Hg2SeTe2Zn (space group #44), -1.2% [100] uniaxial strain
functional: DFT (LDA)
volume: 29.3 Å³ per atom

BiCaSe3 (space group #12)
functional: vdW-DF3-opt2
volume: 30.7 Å³ per atom

InS2Sc (space group #194)
functional: r2SCANh
volume: 22.5 Å³ per atom

YZn2Al2 (space group Fmmm)
functional: DFT (r2SCAN)
volume: 18.1 Å³ per atom